First-principles data

Task: estimate the DD-PBE0 on HSE06 geometries result for the complex formed by an interstitial hydrogen atom and phosphorus on the nitrogen site in α-gallium nitride (charge 0, spin 1/2, about Cs symmetry, nucleus: Ga with 3 N at 1.93 Å and 1 P at 2.22 Å, 2.51 Å from the atom with the most spin, mean of 2 alike) (remark: this charge is never the stable one).
Answer: quadrupole coupling eQVzz/h of ⁶⁹Ga 4.67 MHz and net spin on the atom (in its Voronoi cell) 0.018 electrons